Crystal; Space group; Case; Method; Computed Eg [eV]
CaGa2As2O7; #155; -; DFT-HSE06; 5.33
Ca2AgN; Cmcm; (001) surface, 7.3 Å film; HSE12+SOC; 0.00
CaAu4Ag2(101) slab; #139; film 8.5 angstroms in thickness; DFT-r2SCAN; 0.00
Ba3Ta2TiO9; #164; -; HISS; 0.00
Ga5As4Sb(100) slab; #119; film 6.1 angstroms in thickness; HISS; 0.72
Zr2CuZn6; P-3m1; (0001) surface, 11.0 Å film; HSEsol+SOC; 0.00
Sn2SiGeO8; I-4m2; -; GW (G₀W₀@r2SCAN); 4.17
KLiCu2Cl4(001) slab; #23; film 16.0 angstroms in thickness; HISS; 4.53
Ba6MoW3O18; R3; -; GAM; 3.06
CeOsSi3(100) slab; #107; film 8.3 angstroms in thickness; DFT-HSE06; 0.00
TlHClBr(010) slab; #8; film 12.5 angstroms in thickness; HISS; 4.66
TiRu2Ni3Al4; P4mm; -; HSE12s; 0.00
V5Sb4(110) slab; #87; film 13.8 angstroms in thickness; DFT (LDA); 0.00
MgYGe(001) slab; #139; film 22.7 angstroms in thickness; DFT-HSE06; 0.00
Ti4In2C(001) slab; #141; film 19.1 angstroms in thickness; DFT-HSE06; 0.00
CaZnGe(11-20) slab; #194; film 6.4 angstroms in thickness; HSE12; 0.00